Calculated properties

crystal & case & theory & remark & result \\
\hline
F on O's site in amorphous Ga-Zn oxide (Ga:Zn = 2:1) & at an O site originally bonded to Ga at 1.80 Å, Ga at 1.84 Å, Zn at 2.13 Å, Fermi level at the conduction band minimum, against ½F2 and ½O2 & HSE06 (relaxed in HSE06) & a learned potential made the glass; not checked against measurements; one site in one model & formation energy in charge state +1 -0.40 eV \\
N* on Al/Co-terminated CoAl(110) bearing 4.4 N* per nm² & 0.91 nm² cell & optB88-vdW//rev-vdW-DF2 & the same calculation in rev-vdW-DF2 missed its lab check on clean surfaces; the program warned about an electronic state; the layer rearranges into a higher form than its reference, and a lower one may exist & formation energy ΔE$_{f}$ with respect to gaseous NH$_{3}$ and H$_{2}$ 0.67 eV; change in E$_{ads}$ with respect to the pristine surface (positive = less strongly bound) 0.66 eV \\
interstitial gallium near the interface between amorphous Al$_{2}$O$_{3}$ and the underlying amorphous InGaZn$_{4}$O$_{7}$ & 6.7 Å into the amorphous InGaZn4O7 from interface 2, bonded to 5 O at charge +3, Fermi level at the VBM of amorphous InGaZn4O7, against α-Ga & DFT (r2SCAN) & one site in one model; includes a wider rearrangement of the stack; the defect moves or rebonds away from this site; not converged with the cell's size; not checked against measurements & defect formation energy in charge state +3 -6.14 eV \\
MoBr adsorbed on the Si-terminated Mo$_{3}$Si(110) surface precovered with 14.8 Si atoms/nm² & 1.35 nm² cell & optB88-vdW//rev-vdW-DF2 & the same calculation in rev-vdW-DF2 missed its lab check on clean surfaces; the surface itself rearranges; the layer has a lower arrangement that the search missed & formation energy, ΔE$_{form}$, using solid Mo, HBr gas and H$_{2}$ gas as references -1.35 eV; change in E$_{ads}$ with respect to the pristine surface (positive = less strongly bound) -0.37 eV \\
interstitial O atom close to the interface of amorphous HfO$_{2}$ with single-layer WS$_{2}$ & 0.1 Å into the monolayer WS2 from interface 1, bonded to 1 S at charge 0, bonded to 1 H + 1 Hf at charge -2, Fermi level at the VBM of monolayer WS2, against O2 molecules & HSE06+D3(BJ) & one site in one model; its depth differs with its charge; not checked against measurements & defect formation energy in charge state -1 1.33 eV \\
As vacancy near the interface of Al$_{2}$O$_{3}$ on As-terminated GaAs(001) & 3.6 Å into the GaAs from interface 1, the upper As-terminated (001) face of GaAs against Al2O3, at a site bonded to 4 Ga, Fermi level at the VBM of GaAs, against grey As & hybrid DFT (HSE06) & one site in one model; the defect moves or rebonds away from this site; not checked against measurements & defect formation energy in charge state 0 3.18 eV \\
atomic Al adsorbed on Ru(0001) precovered with 13.8 Al per nm² & 1.02 nm² cell & rev-vdW-DF2 & this method missed its lab check on clean surfaces; the surface itself rearranges & ΔE$_{form}$ vs. Al(s) -0.36 eV; change in E$_{ads}$ with respect to the pristine surface (positive = less strongly bound) 0.47 eV \\
Co(cyclo[C(CHCH3)CHCHCHCH]) adsorbed on Co/Si-terminated CoSi2(110) & - & rev-vdW-DF2 & this method missed its lab check; the surface itself rearranges & formation energy, ΔE$_{form}$, using solid Co, CH$_{4}$ gas and H$_{2}$ gas as references 5.35 eV \\
Ir(CH2CHCHCH)Cp adsorbed on Ir(100) & - & r2SCAN+rVV10//rev-vdW-DF2 & the same calculation in rev-vdW-DF2 missed its lab check & formation energy, ΔE$_{form}$, using solid Ir, CH$_{4}$ gas and H$_{2}$ gas as references 7.45 eV \\
one added water molecule, intact or split into two hydroxyls, in amorphous Ga-Zn oxide (Ga:Zn = 1:1) & at a site beside a void where it rests at charge 0 as two hydroxyls, with O bonded to Ga at 1.92 Å, Zn at 2.12 Å, and O bonded to Zn at 2.07 Å, Zn at 2.13 Å, Zn at 2.20 Å, Fermi level at the conduction band minimum, against water vapour & hybrid DFT (HSE06) & a learned potential made the glass; not checked against measurements, and a related check on crystals missed; without dispersion; one site in one model; includes a lasting rearrangement of the glass & formation energy in charge state 0 -1.22 eV \\
O_i in a-In$_{2}$O$_{3}$ & at a site where it rests at charge 0 as a peroxide ion, with O bonded to In at 2.21 Å, In at 2.42 Å, and O bonded to In at 2.25 Å, In at 2.32 Å, In at 2.56 Å, Fermi level at the conduction band minimum, against ½O2 & DD-PBE0 & a learned potential made the glass; not checked against measurements, and a related check on crystals missed; one site in one model & formation energy in charge state 0 0.90 eV; formation energy in charge state -2 -1.33 eV \\
near-interface C_Si defect in SiO$_{2}$/4H-SiC(11-20) & 2.0 Å into the amorphous SiO2 from interface 2, at a site bonded to 1 C + 3 O, Fermi level at the VBM of 4H-SiC, against graphite and Si & DFT (r2SCAN) & one site in one model; not converged with the cell's size; not checked against measurements & defect formation energy in charge state -2 12.00 eV \\
zirconium on the aluminum site near the interface of a-ZrO$_{2}$ on a-Al$_{2}$O$_{3}$ & 1.0 Å into the amorphous Al2O3 from interface 1, at a site bonded to 5 O, Fermi level at the VBM of amorphous ZrO2, against hcp Zr and fcc Al & DFT (r2SCAN) & one site in one model; not converged with the cell's size; not checked against measurements & defect formation energy in charge state -1 4.19 eV \\
O vacancy near the interface of SiO$_{2}$ on Si$_{0.25}$Ge$_{0.75}$(001) at its own lattice constant & 0.4 Å into the Si0.25Ge0.75 from interface 2, at a site bonded to 2 Si, Fermi level at the VBM of Si0.25Ge0.75, against O2 molecules & HISS & one site in one model; not checked against measurements & defect formation energy in charge state 0 4.85 eV \\
RuCl2(CO) on the Al/Ru-terminated (110) surface of RuAl & - & optB88-vdW//rev-vdW-DF2 & the same calculation in rev-vdW-DF2 missed its lab check & formation energy (reference states: Ru(s), CH$_{4}$(g), H$_{2}$O(g), HCl(g), H$_{2}$(g)) -0.77 eV \\
missing O atom near the interface of amorphous HfO$_{2}$ with amorphous Al$_{2}$O$_{3}$ & 5.5 Å into the amorphous HfO2 from interface 1, at a site bonded to 3 Hf, Fermi level at the VBM of amorphous HfO2, against O2 molecules & DFT (r2SCAN) & one site in one model; not converged with the cell's size; not checked against measurements & defect formation energy in charge state +1 3.25 eV \\
Ge vacancy defect near the (001) Ge/GeO$_{2}$ interface & 2.1 Å into the Ge from interface 1, at a site bonded to 4 Ge, Fermi level at the VBM of Ge, against Ge & DFT (r2SCAN) & one site in one model; includes a wider rearrangement of the stack; its rebonding leaves an atom further out short of a bond; not converged with the cell's size; not checked against measurements & defect formation energy in charge state -4 3.38 eV \\
hafnium on the indium site near the interface of a-HfO$_{2}$ on a-In$_{2}$O$_{3}$ & 3.0 Å into the amorphous In2O3 from interface 1, at a site bonded to 6 O, Fermi level at the VBM of amorphous In2O3, against hcp Hf and tetragonal In & DFT (r2SCAN) & one site in one model; includes a wider rearrangement of the stack; not converged with the cell's size; not checked against measurements & defect formation energy in charge state +3 -8.05 eV \\
atomic H adsorbed on Ru/Si-terminated CsCl-type RuSi(110) precovered with 14.4 Si per nm² & 0.97 nm² cell & rev-vdW-DF2 & this method missed its lab check on clean surfaces; the surface itself rearranges & formation energy relative to H$_{2}$(g) -0.24 eV; change in E$_{ads}$ with respect to the pristine surface (positive = less strongly bound) -0.02 eV \\
CH$_{3}$CH(CH$_{3}$)NCHCHNC(CH$_{3}$)CH$_{3}$* on NiSi(010) (Ni/Si termination, cell with b < a < c) & - & rev-vdW-DF2 & this method missed its lab check & energy of formation from CH$_{4}$(g), NH$_{3}$(g) and H$_{2}$(g) 5.29 eV \\
interstitial oxygen near the interface between amorphous HfO$_{2}$ and the underlying amorphous InGaZn$_{4}$O$_{7}$ & 4.0 Å into the amorphous InGaZn4O7 from interface 2, bonded to 1 O at charge +2, bonded to 4 Zn at charge -2, Fermi level at the VBM of amorphous InGaZn4O7, against O2 molecules & HISS & one site in one model; not checked against measurements & defect formation energy in charge state 0 0.93 eV; defect formation energy in charge state -1 3.63 eV; defect formation energy in charge state -2 5.54 eV \\
interstitial O near the interface of a-SiO$_{2}$ on a-InGaZnO$_{4}$ (interface model 2) & 1.1 Å into the amorphous SiO2 from interface 2, bonded to 1 In + 1 O at charge +1, bonded to 3 In at charge -2, Fermi level at the VBM of amorphous InGaZnO4, against O2 molecules & HISS & one site in one model; includes a wider rearrangement of the stack; the defect moves or rebonds away from this site; not converged with the cell's size; not checked against measurements & defect formation energy in charge state -1 4.20 eV \\
interstitial O in amorphous In-Ga oxide (In:Ga = 1:1) & at a site where it rests at charge 0 as a peroxide ion, with O bonded to Ga at 1.91 Å, In at 2.38 Å, and O bonded to In at 2.12 Å, In at 2.13 Å, Fermi level at the conduction band minimum, against ½O2 & DD-PBE0 & a learned potential made the glass; not checked against measurements, and a related check on crystals missed; a single hole may be bound too weakly; one site in one model & formation energy in charge state -1 0.33 eV \\
interstitial H in non-crystalline In-Sn oxide of metal ratio In:Sn = 5:1 & mean over sites, Fermi level at the conduction band minimum, against ½H2 & HISS & a learned potential made the glass; not checked against measurements & formation energy in charge state +1 -0.99 eV; defect formation energy for q = -1, with only the hydride counted at q = -1 1.16 eV \\
interstitial H near the interface of Al2O3 on In-terminated InAs(001) & 7.1 Å into the InAs from interface 1, the upper cation-terminated (001) face of InAs against Al2O3, bonded to 1 As at charge +1, bonded to 1 In at charge -1, Fermi level at the VBM of InAs, against H2 molecules & hybrid DFT (HSE06) & one site in one model; its depth differs with its charge; not checked against measurements & defect formation energy in charge state -1 2.28 eV \\
near-interfacial O vacancy in the am-Al$_{2}$O$_{3}$/ZnO(11-20) heterostructure & 1.7 Å into the amorphous Al2O3 from interface 1, at a site bonded to 3 Al, Fermi level at the VBM of ZnO, against O2 molecules & hybrid DFT (HSE06) & one site in one model; a nearby site is lower; a lower state of another sort isn't counted; a lower structure may be missing; not checked against measurements & defect formation energy in charge state +2 -0.32 eV \\
tungsten on the gallium site near the interface of a-HfO$_{2}$ on a-InGa$_{3}$Zn$_{2}$O$_{8}$ & 0.9 Å into the amorphous InGa3Zn2O8 from interface 2, at a site bonded to 4 O, Fermi level at the VBM of amorphous InGa3Zn2O8, against bcc W and α-Ga & hybrid DFT (HSE06) & one site in one model; includes a wider rearrangement of the stack; a hybrid's energy for a metal is a doubtful reference; not checked against measurements & defect formation energy in charge state +2 -4.29 eV \\
an Al vacancy near the interface of SiO2 on the polar faces of Al0.25Ga0.75N & 0.6 Å into the Al0.25Ga0.75N from interface 1, the metal face, (0001), of Al0.25Ga0.75N against SiO2, at a site bonded to 3 N + 1 O, Fermi level at the VBM of Al0.25Ga0.75N, against fcc Al & DFT (r2SCAN) & one site in one model; the defect moves or rebonds away from this site; includes a wider rearrangement of the stack; not converged with the cell's size; not checked against measurements & defect formation energy in charge state +3 4.88 eV \\
CCHCHCC adsorbed on the Al/Ir-terminated (110) surface of IrAl precovered with Al at 15.6 nm⁻² & 1.02 nm² cell & RPBE//rev-vdW-DF2 & the same calculation in rev-vdW-DF2 missed its lab check on clean surfaces; the surface itself rearranges & formation energy ΔE$_{f}$ with respect to gaseous CH$_{4}$ and H$_{2}$ 8.40 eV; change in E$_{ads}$ with respect to the pristine surface (positive = less strongly bound) -0.03 eV \\
RhCl(CO) on Al/Rh-terminated RhAl(110) with 4.0 preadsorbed Cl atoms/nm² & 1.01 nm² cell & optB88-vdW//rev-vdW-DF2 & the same calculation in rev-vdW-DF2 missed its lab check on clean surfaces; the layer rearranges into a higher form than its reference, and a lower one may exist & formation energy (reference states: Rh(s), CH$_{4}$(g), H$_{2}$O(g), HCl(g), H$_{2}$(g)) 0.14 eV; change in E$_{ads}$ with respect to the pristine surface (positive = less strongly bound) 0.16 eV \\
SiClI on the Sc/Si-terminated ScSi(010) surface (c < a < b setting) & - & rev-vdW-DF2 & this method missed its lab check & formation energy ΔE$_{f}$ with respect to gaseous HCl, SiH$_{4}$, HI and H$_{2}$ -3.25 eV \\
interstitial O in amorphous In-Ga-Zn oxide (In:Ga:Zn = 3:1:2) & at a site where it rests at charge 0 as a peroxide ion, with O bonded to Zn at 1.93 Å, In at 2.44 Å, and O bonded to In at 2.27 Å, In at 2.31 Å, In at 2.32 Å, Fermi level at the conduction band minimum, against ½O2 & DFT (r2SCAN) & a learned potential made the glass; not checked against measurements, and a related check on crystals missed; a single hole may be bound too weakly; one site in one model; includes a lasting rearrangement of the glass; a lower form of another sort isn't counted; the holes would rather be in the valence band & formation energy in charge state -1 0.38 eV \\